DFT results

Calculations on ludwigite-type NiCoFeO₂(BO₃) with r²SCAN+U yield a heat of formation of -1.80 eV atom⁻¹.

Calculations on La₂CoZn₄ (P4/nmm, No. 129) with DFT (r2SCAN) yield a net spin moment of 0.00 Bohr magnetons per atom.

With r²SCAN+rVV10, we obtain for WAl2As4 (Pmn21) a volumetric mass density of 5.99 g/cc, a signed distance to the hull of all other phases (positive above) of 97 meV atom⁻¹ and a cohesive energy (E_coh) of 4.31 eV atom⁻¹.

Calculations on Co₂MnSiO₆ (P2₁/c, No. 14) with r²SCAN+U (remark: the magnetic order is undecided) yield a net spin moment of 0.00 Bohr magnetons per atom.

With DFT (r2SCAN), we obtain for Zr₃Co₄Si₄ (I4/mmm, No. 139) a modulus of rigidity (G) of 118 GPa and an E of 291 GPa.

Calculations on BaSiBi₂ (P-1, No. 2) with DFT (r2SCAN) yield a net spin moment of 0.00 Bohr magnetons per atom.

Calculations on Zr₂OSe₃ (P2₁/m, No. 11) with r²SCAN+rVV10 yield a calculated smallest valence-to-conduction band separation at the same k-point of 0.66 eV.

Calculations on ferroelectric orthorhombic ZrO₂ with the RPA on two polymorphs yield a random-phase approximation (RPA) correction to the energy with respect to the initial structure of 0.0 meV atom⁻¹ and an E_RPA − E_RPA(start) of 0.0 meV atom⁻¹.